Simulation summary

MS-B86bl predicts that Y4AsP2Sb in Cmmm has a DOS within ~0.4 eV of E_F of 0.113 states/eV per atom.